Calculated properties

formula  space group  system  theory  remark  result
bare amorphous Al2O3  -  Al atom (bonded to 3 C, and to O of the surface) of intact adsorbed AlMe3, coverage 0.90 per nm²  PBEsol ΔSCF on r²SCAN+rVV10 geometries  not checked against measurements; one small patch, and a learned potential made the glass; at best metastable, as a reacted form is lower  Al 2p3/2 binding energy shift relative to Al bonded to 3 C in gas-phase trimethylaluminum -0.43 eV
an N dangling bond (backed by two Si and one Ga) with added F near the interface of Si3N4 on the polar faces of GaN  -  1.1 Å into the amorphous Si3N4 from interface 1, the Ga face, (0001), of GaN against Si3N4  DFT (r2SCAN)  one site in one model; the site was built around H, so may be tight; a lower structure may be missing; a nearby site is lower; a lower state of another sort isn't counted; the defect moves or rebonds away from this site; not checked against measurements  energy released on binding a free F atom, with the defect in charge state 0 both before and after 1.25 eV
diamond cubic elemental silicon  -  nearest-neighbor Zn_{Si}–Cr_{i} pair, in its lowest form at each charge  DD-r²SCAN  -  relaxation volume for q = -1, EF at the VBM 8.3 Å3; ΔV_rel (q = -1, EF = EC) 11.0 Å3; change in formation energy per unit tensile biaxial strain in the (001) plane for charge state -1 with the Fermi level at the valence band maximum -65 meV/%; minimum ∂E_form/∂ε over orientations, uniaxial tension along [110] with lateral relaxation, charge state -1, Fermi level at Ev -35 meV/%; formation energy change per unit tensile strain under [110] uniaxial stress, highest value over orientations, q = -1, EF at the valence band maximum -26 meV/%
CH3* → CH2* + H* step on IrAl(110) with Al/Ir termination and a CH3 precoverage of 7.8 nm⁻²  -  1.02 nm² cell  optB88-vdW//rev-vdW-DF2  the same calculation in rev-vdW-DF2 missed its lab check on clean surfaces' barriers  activation energy (Ea) relative to the adsorbed reactant state 0.73 eV; Ea of the reverse step, with the products adsorbed apart as the reference 0.93 eV; transition-state energy relative to that on the clean surface, both referenced to the gas phase 1.29 eV
Mo at the Σ5 CSL twist boundary on the (001) plane of fcc Rh  -  1.38 solute atoms per nm²  DFT (r2SCAN)  this method missed its lab check  minimum segregation energy over all sites, relative to the most stable bulk Rh site (negative if bound) -0.16 eV
acetylacetone (enol) adsorbed on fluorinated hexagonal La2O3(0001), with 15.0 F per nm²  -  coverage 0.83 per nm², intact  HSE06-D3//r²SCAN+rVV10  not checked against measurements; one of several forms of this termination; the surface is metastable, as it has a lower form  adsorption energy, negative when adsorption is favourable -1.24 eV
hafnium orthosilicate  I41/amd, #141  Ge_{Hf}, net spin 0 μB at charge 0 and 1 μB at charge -1  DD-r²SCAN + one-dimensional multiphonon theory with HSE06 coupling  one charge is never the lowest (negative U); from an extrapolated curve; such values missed their lab check badly, and real capture can be far faster  σn(T = 300 K) for direct multiphonon capture of an electron at a defect of charge 0 8e-20 cm²
reaction HI* → H* + I* on Ru(0001) precovered with 1.3 cod per nm²  -  1.59 nm² cell, cod: 1,5-cyclooctadiene  RPBE//rev-vdW-DF2  any barrier to entering the layer is left out; the saddle is mainly another motion than the bond's breaking  ETS − E(gas-phase reactant) 0.05 eV
amorphous In-Zn oxide (In:Zn = 1:5)  -  O atom (of a hydroxyl; neighbours Zn at 2.02 Å (which has 4 O), In at 2.21 Å (6 O), In at 2.42 Å (5 O); H at 0.986 Å; 0.99 Å from the defect) at interstitial H (charge -1; as a hydroxyl; nearest metals Zn at 2.5 Å, Zn at 2.5 Å, Zn at 2.6 Å, Zn at 2.7 Å and In at 2.9 Å)  LAK on r²SCAN geometries  such values missed their lab check; a learned potential made the glass; it may ionize in a larger cell; metals trap two of the electrons, and in HSE06 such forms are almost never as stable as charge +1; includes a lasting rearrangement of the glass  oxygen-17 quadrupolar coupling C_Q -5.33 MHz; quadrupolar asymmetry parameter ηQ 0.48
breaking of the germanium–silicon bond of GeH2(OH)-SiH3, a cluster mimicking SiGe, by the F⁻ anion with the NH4⁺ cation in water  -  3 further explicit waters, etchant at 1 mol/L, its parts already together, associative path  r²SCAN-D4/SMD//B3LYP-D4  this method missed its lab check; the change with temperature is unreliable; ωB97M-V's barriers for Ge and SiGe are far above those from measured etch rates  common logarithm of the transition-state theory (TST) rate per bond per second with 1 molar pre-associated etchant at 80 °C -8.7
As DB [one Al, one Ga, one In back-bonded] near the Al2O3/As-terminated In0.5Ga0.5As(001) interface  -  1.1 Å into the In0.5Ga0.5As from interface 1, the upper As-terminated (001) face of In0.5Ga0.5As against Al2O3, total charge 0, reaction: among the atoms of As• + NH3, a step that breaks As-As and N-H and forms As-H and As-N  hybrid DFT (HSE06)  one path at one site in one model; an end point may not be fully relaxed; not checked against measurements  energy of the final state relative to the initial state 0.74 eV
the reaction Pt(MeCp)(CH3)3(g) + 10 H2(g) → Pt(s) + 9 CH4(g)  -  -  r²SCAN+rVV10//rev-vdW-DF2  this method missed its lab check, putting depositions too far uphill  electronic reaction energy ΔEr -10.79 eV; Gibbs free energy of reaction at 200 °C and 1 bar partial pressure of each gas -8.47 eV; Gibbs free energy of reaction at 300 °C and 1 bar partial pressure of each gas -8.28 eV; Gibbs free energy of reaction at 400 °C and 1 bar partial pressure of each gas -8.05 eV